compound & space group & system & functional & calculated band gap [eV] \\
\hline
ZrTiAg$_{2}$Cu$_{2}$In$_{2}$ & P$\bar{4}$m2, No. 115 & fixed ZrTiPd$_{2}$Cu$_{2}$In$_{2}$ cell & r²SCAN+SOC & 0.00 \\
Ta$_{2}$WB$_{2}$ & P4/mbm, No. 127 & - & revTPSS & 0.00 \\